First-principles data

According to r2SCAN, Pt2AuZn3 (space group P4/mmm) (at 1.5 GPa) has a mean density of states in a window of roughly ±0.2 eV centred on EF of 0.247 states/eV per atom.
At the HSE06 level, ZrNbWPd (space group Immm, #71) (+2% uniaxial strain along [010]) shows a mean density of states in a window of roughly ±0.2 eV centred on EF of 0.660 states/eV per atom, a strain energy of 3.534 meV/atom and a uniaxial stress (+ tensile, − compressive) of 2.467 GPa.
According to SCAN, NbIr (space group P4/mmm, #123) (-1.5% uniaxial strain along [100], other dimensions held) has a mean density of states in a window of roughly ±0.2 eV centred on EF of 0.762 states/eV per atom and a mean magnitude of the group velocity on the Fermi surface of 6.461 10⁵ m/s.
At the r2SCAN level, Ir5RhSi4 (space group C2/m, #12) (+1.2% biaxial strain in the (001) plane) shows a mean density of states in a window of roughly ±0.2 eV centred on EF of 0.216 states/eV per atom, a strain energy of 6.553 meV/atom and a half-trace of the in-plane stress tensor (compression negative) of 6.109 GPa.
At the LDA level, CaIn3 (space group Pm-3m, #221) shows a mean density of states in a window of roughly ±0.2 eV centred on EF of 0.468 states/eV per atom, a Voigt–Reuss–Hill shear modulus of 26.71 GPa, an E_VRH of 67.02 GPa, an elastic modulus C11 of 74.89 GPa, an elastic modulus C12 of 30.80 GPa and an elastic modulus C44 of 30.36 GPa.
At the r2SCAN+D3(BJ) level, Ir4In4AlB (space group C2/m, #12) shows a mean density of states in a window of roughly ±0.2 eV centred on EF of 0.307 states/eV per atom.
According to MS-PBEl, Al4NP2Sb (space group P3m1, #156) has a mean density of states in a window of roughly ±0.2 eV centred on EF of 0.085 states/eV per atom.
At the PBEsol level, Ag2CuAsTe4 (space group I-4) (+1% biaxial strain in the (110) plane) shows a mean density of states in a window of roughly ±0.2 eV centred on EF of 0.357 states/eV per atom, a strain energy of 1.278 meV/atom and a half-trace of the in-plane stress tensor (compression negative) of 0.696 GPa.